Q: What does r2SCAN molecular dynamics give for the recoil ejection of Si from the surface of bare Si(100), with buckled dimers (p(2×2)) (kick along the outward normal to the Si atom, which has 4 Si-Si bonds to the surface and lies 1.46 Å below the highest atom, 1.18 nm² cell at 0 K, one trajectory after a recoil of 10.49 eV)?
A: The peak retarding force on the recoiling silicon atom is 4.11 eV/Å, the silicon height increase Δh at peak force is 0.72 angstrom, the polar angle of the outgoing velocity as the Si comes free is 21 deg, the kinetic energy of Si parallel to the surface at the moment of escape is 0.10 eV, the lattice kinetic energy as the departing Si atom clears the slab is 1.05 eV and the max. displacement in the slab as the Si gets clear is 1.02 angstrom.